Relaxed structures from a DFT study of interstitial O near the interface of amorphous ZrO2 on amorphous SiO2

They can include metastable forms and reference structures, such as a clean host or a free molecule. Learned potentials proposed many of the starting structures, and made any amorphous part.

A periodic cell (O150Si35Zr40), relaxed in r2SCAN:
225
Lattice="11 0 0 0 11 0 0 0 24.5741" pbc="T T T"
O 7.018 3.697 0.073
Zr 8.044 7.376 0.082
Si 8.004 2.392 0.177
Zr 3.256 10.783 0.218
O 1.21 3.289 0.529
O 0.733 8.7 0.457
O 7.047 1.262 0.906
Zr 4.327 7.614 0.881
O 9.312 2.824 1.067
Zr 10.625 4.667 1.155
O 6.248 8.015 1.23
O 1.562 0.309 1.272
Zr 10.767 10.335 1.271
O 8.718 5.825 1.402
O 9.03 8.723 1.398
Zr 7.268 10.101 1.487
O 3.958 0.888 1.858
O 3.347 9.258 1.92
O 9.053 0.164 2.027
Zr 2.236 2.172 2.086
O 0.59 5.973 2.325
O 4.173 3.369 2.464
O 3.452 6.702 2.475
Zr 5.677 1.97 2.673
O 5.854 10.816 2.921
O 0.226 1.647 3.01
O 7.399 3.02 2.987
O 0.218 9.141 2.97
Zr 7.865 5.019 3.1
Zr 9.269 1.937 3.164
O 9.813 4.178 3.239
Zr 1.703 7.702 3.251
O 7.559 9.157 3.328
O 1.667 3.648 3.41
Zr 9.362 8.303 3.47
Zr 3.732 10.489 3.525
O 5.944 5.448 3.63
Zr 3.929 5.04 3.677
O 2.599 1.09 3.973
O 8.338 6.626 4.264
O 8.244 0.633 4.443
Zr 0.331 5.085 4.398
O 10.948 7.186 4.54
O 2.748 8.828 4.547
O 5.403 1.717 4.625
O 2.193 6.043 4.636
Zr 6.744 10.143 4.9
Zr 1.127 2.089 5.009
O 4.741 10.212 5.227
O 9.948 2.436 5.31
O 3.828 3.863 5.352
O 9.26 9.092 5.394
O 0.264 0.245 5.544
O 6.217 8.198 5.517
O 7.59 4.402 5.562
O 4.506 6.285 5.608
Zr 6.563 6.212 5.711
O 1.235 3.946 5.867
O 10.137 5.355 6.149
Zr 9.233 0.453 6.224
Zr 4.217 8.396 6.216
Zr 4.463 2.163 6.346
Zr 9.939 7.404 6.385
Zr 2.785 5.21 6.635
O 2.363 1.585 6.695
Zr 9.002 3.687 6.732
O 7.364 10.707 6.768
O 8.082 6.877 7.089
Zr 1.093 10.296 7.07
O 0.592 8.238 7.213
O 2.946 9.706 7.267
O 8.483 1.865 7.487
O 4.896 0.56 7.573
O 5.869 2.921 7.591
O 3.239 7.043 7.552
O 10.169 10.483 7.817
O 3.401 3.731 8.011
O 1.24 5.583 8.013
O 5.145 8.827 8.009
O 5.894 5.812 8.128
O 0.075 3.04 8.175
Zr 6.752 0.941 8.407
Zr 1.897 2.275 8.666
O 8.751 4.347 8.739
O 1.496 0.255 8.851
Zr 1.691 7.447 8.863
Zr 7.842 6.282 9.014
Zr 3.846 10.481 9.037
Zr 5.176 4.062 9.238
O 9.892 6.641 9.232
Zr 10.888 4.694 9.318
Zr 4.936 7.498 9.463
O 3.614 1.557 9.643
O 8.234 10.949 9.593
O 3.174 8.574 9.721
O 7.032 7.893 9.802
O 0.485 8.859 9.869
Zr 10.257 10.568 9.856
O 5.76 10.741 9.863
O 6.54 2.489 9.981
O 3.794 5.854 9.994
O 1.459 3.57 10.433
O 6.713 5.085 10.44
O 1.111 6.198 10.522
O 10.748 1.17 10.875
Zr 7.92 3.591 10.924
Zr 7.238 9.692 10.938
O 4.15 3.679 11.131
O 9.921 3.945 11.066
Zr 10.48 7.552 11.126
O 9.299 9.224 11.137
O 5.129 8.464 11.355
Zr 2.704 5.104 11.521
O 3.639 10.643 11.455
Zr 4.092 1.681 11.635
O 8.871 6.5 11.907
Zr 0.218 2.682 12.038
Si 4.162 9.364 12.298
O 7.449 0.041 12.351
O 2.294 1.941 12.533
O 7.911 2.637 12.646
O 0.55 7.398 12.763
O 5.504 1.687 12.984
O 7.279 8.253 13.013
O 3.49 5.942 13.146
O 2.959 8.668 13.149
Si 7.077 1.346 13.202
O 0.927 4.305 13.282
Si 8.332 7.032 13.326
O 5.207 9.835 13.489
O 0.185 1.752 13.841
Si 1.735 1.384 14
O 1.981 10.826 14.104
O 7.634 5.857 14.194
Si 6.195 8.746 14.162
Si 0.088 7.454 14.297
O 9.483 7.713 14.257
Si 4.345 6.129 14.501
O 5.376 7.396 14.479
Si 2.296 9.312 14.489
O 9.576 4.211 14.581
Si 0.184 4.544 14.725
O 5.054 4.681 14.739
O 7.428 1.053 14.756
O 0.922 8.642 14.99
O 2.648 2.13 15.083
O 0.397 6.101 15.099
Si 8.292 4.878 15.318
O 7.067 9.455 15.33
O 3.333 9.274 15.725
O 7.165 3.866 15.918
O 3.546 6.401 15.909
Si 7.625 10.908 15.861
O 0.603 3.764 16.076
Si 5.548 3.933 16.094
O 4.908 2.458 16.303
O 9.161 10.913 16.404
Si 3.382 1.986 16.516
O 8.829 5.76 16.565
O 3.225 0.495 17.069
O 0.327 1.319 17.079
O 6.74 0.263 17.165
Si 3.369 9.914 17.202
Si 4.295 6.251 17.35
Si 0.897 2.84 17.355
O 4.967 4.765 17.375
O 5.591 7.205 17.546
Si 9.982 0.581 17.635
O 2.506 2.866 17.557
O 4.78 9.659 17.889
Si 8.926 5.743 18.169
O 2.325 9.171 18.186
Si 6.162 10.319 18.32
O 9.143 1.722 18.449
O 3.25 6.653 18.516
O 10.286 6.463 18.644
O 0.206 3.332 18.738
O 8.763 4.251 18.739
O 7.098 9.04 18.66
Si 6.523 7.53 18.828
O 10.301 10.461 18.761
O 7.754 6.545 18.87
Si 9.684 3.042 19.23
Si 2.604 7.965 19.245
O 5.956 0.2 19.642
O 1.229 7.55 19.902
Si 10.692 7.167 20.038
O 5.796 7.269 20.246
Si 9.844 10.13 20.283
O 9.872 8.521 20.413
O 3.545 8.48 20.478
O 8.368 10.679 20.65
Si 6.969 0.454 20.86
O 9.598 2.897 20.85
O 7.165 2.041 20.981
O 10.49 6.108 21.259
Si 4.641 7.616 21.309
O 10.861 10.884 21.309
Si 8.291 2.846 21.809
O 3.898 6.289 21.869
O 7.721 4.311 22.175
O 6.239 10.944 22.203
O 5.352 8.472 22.511
O 1.033 7.513 22.735
Si 0.376 0.337 22.768
O 0.944 1.875 22.763
Si 10.673 6.572 22.805
O 2.546 4.119 22.928
O 5.144 4.228 22.887
Si 3.82 5.157 23.045
O 1.673 10.293 23.097
O 8.519 2.069 23.23
Si 6.087 9.732 23.227
O 9.418 7.45 23.271
Si 6.638 4.626 23.351
Si 1.939 2.805 23.673
Si 1.564 8.689 23.673
O 6.732 6.161 23.764
O 10.801 5.367 23.887
O 10.378 0.038 23.977
O 3.145 8.649 24.036
O 7.487 9.37 23.962
O 3.079 1.795 24.241
O 3.851 5.943 24.453
O 5.233 10.242 24.528

A periodic cell (O301Si70Zr80, charge +2), relaxed in HSE06:
451
Lattice="11 11 0 -11 11 0 0 0 24.5741" pbc="T T T"
Zr -2.952 7.394 0.084
O 7.027 14.685 0.146
Si -2.959 13.375 0.218
Si 8.001 13.37 0.223
O -3.904 14.745 0.22
Zr -7.774 10.741 0.261
Zr 3.277 10.741 0.351
O 0.698 19.674 0.39
O 0.715 8.685 0.506
O 1.159 3.304 0.584
O 1.246 14.261 0.591
Zr -6.682 7.587 0.91
O -3.961 12.254 0.906
Zr 4.328 7.569 1.016
O 7.075 12.233 0.972
O -1.694 2.816 1.115
O -1.657 13.83 1.09
Zr -0.283 15.68 1.112
Zr -0.409 4.721 1.173
O 6.245 8.014 1.247
O -4.778 8.06 1.25
O -2.154 16.827 1.164
O -2.287 5.79 1.348
Zr -0.229 10.305 1.314
Zr -0.237 21.256 1.255
O -9.463 11.245 1.413
O 1.562 11.267 1.359
O -1.991 19.711 1.393
O -2 8.704 1.46
Zr -3.703 10.065 1.517
Zr 7.274 10.105 1.542
O -7.63 9.25 1.904
O -7.093 11.862 1.898
O -1.936 11.187 2.031
O 3.964 11.843 1.994
O 3.4 9.239 2.064
O 9.109 11.143 2.072
Zr -8.781 13.177 2.087
Zr 2.231 13.114 2.173
O 0.553 5.991 2.392
O -6.813 14.3 2.432
O 0.607 16.937 2.37
O 4.137 14.329 2.55
O 3.395 17.682 2.491
O 3.439 6.653 2.601
Zr -5.324 12.912 2.56
Zr -3.16 15.9 2.637
Zr 5.651 12.937 2.808
O -5.222 10.734 2.854
O 0.203 20.019 2.946
Zr -3.217 4.979 3.004
O 0.219 9.111 3.029
O 5.903 10.819 3.039
O -3.586 13.949 2.964
O 7.388 13.975 3.035
O 0.267 1.742 3.093
O 0.237 12.63 3.076
Zr -1.724 1.928 3.159
O -1.234 4.214 3.249
Zr -1.695 12.936 3.205
O -1.247 15.204 3.169
O 7.585 9.129 3.338
Zr 1.687 18.619 3.314
O 1.786 3.722 3.411
Zr 1.705 7.694 3.382
O -3.38 9.285 3.411
Zr -1.649 19.204 3.437
O -5.139 5.498 3.486
Zr -7.336 10.471 3.513
O 1.651 14.611 3.488
O -5.044 16.248 3.503
Zr -1.623 8.312 3.577
Zr 3.843 4.89 3.7
Zr 3.77 10.472 3.67
Zr 3.884 16.017 3.691
O -2.762 17.439 3.93
O -2.789 6.667 4.08
O 2.559 12.033 4.059
O -8.299 12.165 4.1
Zr 0.278 5.121 4.402
Zr 0.269 16.024 4.434
O -8.187 8.804 4.529
O -2.676 11.608 4.5
O 8.262 11.609 4.479
O -5.393 12.589 4.517
O -0.071 7.176 4.638
O -0.097 18.124 4.568
O 2.174 6.009 4.718
O 2.733 8.819 4.681
O 5.281 12.744 4.729
O 2.157 17.027 4.686
Zr -4.362 10.339 4.822
Zr 1.105 2.123 5.03
Zr 6.837 10.034 4.982
Zr 1.127 13.083 5.085
O -1.096 2.492 5.294
O 4.839 10.11 5.308
O -6.426 10.462 5.345
O -1.027 13.496 5.3
Zr -4.369 17.126 5.313
O -1.808 19.969 5.344
O -3.578 4.509 5.354
O -4.916 8.41 5.421
O -7.225 14.668 5.379
O 3.856 14.957 5.43
Zr -4.427 6.426 5.477
O 6.201 8.101 5.481
O -1.717 8.98 5.514
O 0.243 0.282 5.608
O 4.565 6.13 5.598
O 4.541 17.393 5.645
O 0.27 11.242 5.675
O 1.152 3.945 5.874
O 1.228 14.966 5.915
O -0.94 5.384 6.131
Zr -6.66 12.75 6.063
O -3.53 15.506 6.148
O -0.947 16.344 6.142
Zr 9.24 11.561 6.236
Zr 4.283 8.293 6.302
Zr -6.844 8.455 6.269
Zr -1.745 11.306 6.267
Zr -1.007 18.424 6.413
Zr -2.209 3.814 6.526
Zr 4.419 13.276 6.482
Zr 2.752 5.154 6.609
Zr -1.096 7.377 6.651
O -3.73 10.708 6.721
O -8.732 12.51 6.735
Zr 2.753 16.236 6.695
O 2.389 12.684 6.759
O 7.483 10.663 6.866
Zr -1.922 14.62 6.85
O -2.954 18.028 6.966
O -3.079 6.741 7.066
Zr 1.116 10.083 7.053
O 0.43 19.518 7.249
O 0.745 8.063 7.269
O 3.043 9.753 7.306
Zr -9.841 10.652 7.267
O 8.3 12.995 7.275
O -5.167 13.611 7.296
O -8.236 9.561 7.411
O -2.417 12.747 7.509
O 4.961 11.598 7.602
O 3.248 18.047 7.628
O 3.328 6.883 7.664
O -0.923 10.064 7.741
O -6.32 11.574 7.732
O 5.859 13.976 7.737
O 1.115 16.809 7.948
O 3.404 3.744 7.996
O 10.272 10.943 8.013
O 1.256 5.465 8.057
O 5.201 8.6 8.071
O -5.932 8.878 8.072
O 3.327 14.763 8.075
O -0.028 14.208 8.17
Zr -4.239 11.826 8.347
O 0.264 2.871 8.398
O -5.241 5.822 8.426
Zr 6.767 12.068 8.375
O -2.153 4.331 8.52
O 1.09 11.271 8.663
Zr 1.763 13.212 8.707
O -5.154 16.557 8.697
Zr -3.176 17.348 8.752
Zr 1.604 18.68 8.751
Zr 2.094 2.426 8.895
Zr -5.761 14.625 8.852
O -2.347 15.438 8.882
O -1.218 6.731 9.014
Zr 1.743 7.283 9.018
Zr 4.073 10.379 9.038
Zr -3.242 6.121 9.114
O -9.004 11.425 9.069
Zr -7.118 10.389 9.17
O -1.193 17.748 9.187
Zr -0.208 4.605 9.255
Zr -0.126 15.827 9.346
Zr 5.064 15.095 9.427
Zr -6.146 7.444 9.482
O -2.762 10.864 9.494
Zr 4.82 7.303 9.578
O 3.358 12.342 9.629
O 3.196 8.636 9.676
Zr -0.74 10.491 9.737
O 6.103 10.471 9.689
O -4.072 7.778 9.826
O -7.912 8.562 9.803
O 8.413 12.136 9.822
O -4.212 13.535 9.751
O 0.513 8.736 9.95
O -5.196 10.782 9.859
O 0.364 20.091 9.88
O 6.916 7.609 9.958
Zr 10.086 10.811 10.001
O -6.986 13.209 9.952
O 5.952 13.238 10.201
O 3.797 16.844 10.171
O -4.099 4.617 10.317
O 3.236 6.192 10.345
O 1.372 14.635 10.381
O 0.73 6.053 10.474
O 1.029 17.346 10.505
O 1.548 3.605 10.653
O -0.265 12.169 10.714
O 9.001 9.299 10.842
Zr -3.777 9.607 10.827
Zr 7.957 13.926 10.759
O -1.131 3.681 10.978
O -1.732 9.164 11.008
Zr -3.01 14.522 10.978
Zr -0.614 7.504 11.118
Zr 7 9.391 11.145
O -1.086 15.058 11.094
O -5.823 15.522 11.062
Zr -0.57 18.698 11.056
O 0.043 0.978 11.179
O 3.946 14.689 11.232
O -5.912 8.601 11.309
O 3.979 10.639 11.408
O -2.323 6.356 11.537
O 5.076 8.341 11.466
O -7.238 10.826 11.557
Zr 4.18 12.719 11.574
Zr 2.557 16.149 11.618
O -4.549 15.706 11.656
Zr 2.264 5.458 11.928
Zr -6.818 12.829 11.887
Zr 0.143 13.624 11.949
O -6.802 15.049 11.959
O -2.069 17.667 12.026
Zr 0.284 2.692 12.084
O -3.494 10.801 12.34
O 7.291 10.909 12.345
Si 4.18 9.365 12.368
Si -6.79 9.472 12.359
O 2.26 12.816 12.431
O -2.597 13.258 12.418
O 0.868 7.027 12.618
O 7.885 13.436 12.621
O 0.425 18.784 12.725
O -5.127 12.798 12.835
O -8.616 13.014 12.755
O -3.767 8.108 12.869
Si -2.725 6.869 13.017
O 2.833 8.846 13.061
Si -3.642 12.184 13.101
O 5.439 12.625 13.079
O 0.972 15.305 13.133
O 7.217 8.22 13.17
O -8.003 8.819 13.213
Si 6.995 12.216 13.243
O 3.401 17.013 13.197
O 0.858 4.37 13.34
O 3.329 6.154 13.455
O -1.332 7.618 13.483
O -5.703 9.825 13.541
Si -2.624 18.085 13.465
O 5.175 9.739 13.621
O 0.17 12.864 13.793
Si 1.709 12.428 13.934
O 0.223 1.966 13.991
O -3.223 5.822 14.119
Si 0.171 7.293 14.062
Si -4.719 8.67 14.104
O -9.297 10.833 14.098
O 1.76 10.87 14.199
Si -9.285 12.414 14.153
O -3.3 16.897 14.315
Si 0.084 18.56 14.28
Si 6.176 8.716 14.37
Si 2.163 9.367 14.448
O -1.42 15.172 14.431
O -1.518 18.82 14.4
O -5.578 7.356 14.46
Si -8.734 9.409 14.546
Si 4.306 17.16 14.525
Si 0.188 15.531 14.574
Si 4.279 6.174 14.736
O -3.368 11.953 14.673
O -1.477 4.069 14.756
Si 0.104 4.469 14.817
O 5.367 7.396 14.781
O 0.803 8.572 14.761
O 7.451 11.957 14.768
O 4.954 15.685 14.755
O 0.393 17.101 14.843
O -5.992 15.728 14.87
O 2.651 13.152 15.007
O 0.172 6.076 15.078
O 1.019 19.569 15.105
O -3.724 9.332 15.199
O -8.288 12.936 15.283
Si -2.628 15.814 15.319
Si -2.745 4.874 15.367
O 7.114 9.448 15.462
O 3.165 9.238 15.689
O -7.697 9.576 15.767
Si -3.284 10.801 15.796
Si 7.762 10.895 15.924
O -3.809 14.87 15.921
O 7.071 14.918 15.92
O 3.57 17.512 15.942
O 0.614 14.829 15.963
O 3.442 6.349 16.123
Si 5.452 14.925 16.104
O 0.687 3.82 16.16
Si -5.411 14.987 16.189
O 4.837 13.438 16.326
O 9.334 10.952 16.357
O -6.047 13.518 16.422
O -1.817 10.845 16.484
Si 3.292 12.972 16.484
O -2.257 5.816 16.593
O -1.917 16.514 16.578
Si -7.542 13 16.713
O -4.317 11.122 16.988
O 3.024 11.481 17.017
O 0.236 12.42 17.016
Si 3.382 9.924 17.134
O 0.435 1.362 17.164
Si -7.604 9.99 17.319
O 7.049 11.296 17.308
Si 0.823 13.926 17.28
O -7.622 11.583 17.441
O 4.869 15.75 17.38
Si 4.302 17.272 17.38
Si 0.965 2.893 17.454
O 4.921 9.925 17.505
O 2.425 13.889 17.502
O -5.917 15.841 17.49
Si 4.158 6.18 17.564
O -5.344 7.134 17.584
O 2.568 2.967 17.654
Si -1.028 11.636 17.659
Si 10.067 11.615 17.655
O 5.186 7.381 17.883
O -6.195 9.563 17.93
Si -2.058 5.789 18.198
O 2.572 9.068 18.227
O -8.663 9.207 18.243
Si -2.14 16.727 18.153
Si -4.806 10.277 18.258
Si 6.202 10.384 18.31
O -1.912 12.779 18.429
O 9.221 12.765 18.442
O -3.474 17.531 18.404
O 3.27 17.691 18.543
O 0.096 14.445 18.64
O -2.174 4.28 18.724
O 3.035 6.403 18.708
O -0.692 6.522 18.653
O -3.862 9.022 18.653
O -0.9 17.573 18.699
O 0.255 3.373 18.824
O 6.97 9.039 18.784
O 10.315 10.488 18.791
O -0.607 10.591 18.819
Si -4.449 7.521 18.871
Si 6.418 7.53 18.905
O -2.344 15.324 18.913
O -3.212 6.546 18.977
Si -1.378 14.088 19.237
Si -1.282 3.072 19.261
Si 2.646 7.874 19.322
Si 2.59 18.975 19.275
O -4.931 11.264 19.512
O 5.904 11.242 19.634
O 1.179 18.542 19.83
Si -0.305 7.245 20.049
O 1.207 7.74 19.964
Si -0.353 18.216 20.058
O -5.216 7.315 20.271
Si -1.101 10.188 20.311
Si 9.831 10.18 20.308
O 5.996 7.144 20.424
O -1.164 8.579 20.393
O 3.686 8.324 20.493
O -1.132 19.577 20.483
O -7.511 8.441 20.556
O 8.345 10.731 20.626
O -2.563 10.775 20.646
Si -4.007 11.46 20.806
O -1.432 2.907 20.872
Si 6.927 11.472 20.854
O -1.425 13.871 20.858
O -3.876 13.043 21.04
O 7.131 13.053 21.028
O -0.482 6.183 21.272
Si -6.374 7.59 21.346
O 10.84 10.928 21.346
O -0.502 17.121 21.253
Si 4.759 7.519 21.401
O -0.075 10.851 21.383
Si -2.726 2.84 21.847
Si -2.72 13.827 21.836
O 3.925 17.233 21.888
O 4.004 6.215 21.983
O -4.764 10.832 22.076
O -3.262 4.307 22.243
O 6.21 10.918 22.184
O -3.271 15.286 22.259
O -5.671 8.42 22.571
O 5.37 8.456 22.592
O 1.071 18.543 22.666
O 0.958 1.895 22.791
Si -0.3 6.597 22.83
O 1.075 7.513 22.797
Si 0.444 11.306 22.833
Si -10.611 11.361 22.792
O 1.02 12.837 22.828
Si -0.259 17.572 22.787
O 5.179 15.204 22.946
O 2.58 4.106 23.025
O 2.605 15.059 22.995
O -9.309 10.312 23.118
O -5.821 15.151 23.06
Si 3.853 16.123 23.08
Si 3.87 5.111 23.171
Si -4.942 9.727 23.206
O 1.735 10.264 23.187
O -1.561 7.464 23.311
Si 6.072 9.757 23.26
O -2.498 13.062 23.267
O 8.5 13.061 23.27
O -1.527 18.427 23.264
Si -4.34 4.613 23.418
Si -4.329 15.613 23.442
Si 1.577 19.691 23.642
Si 1.909 2.817 23.744
O -4.254 6.147 23.835
Si 1.594 8.669 23.758
Si 1.999 13.759 23.752
O -4.255 17.155 23.81
O -0.179 5.387 23.907
O -0.045 16.384 23.866
O -3.555 9.379 23.991
O 7.486 9.418 23.988
O -0.568 11.028 24.034
O 10.412 11.059 24.015
O -7.866 8.634 24.073
O 3.157 8.614 24.195
O -5.83 10.338 24.429
O -8.008 12.798 24.395
O 3.104 12.751 24.383
O 3.871 16.934 24.475
O 3.892 5.909 24.57
O 5.239 10.289 24.558
Zr -2.942 18.447 24.568
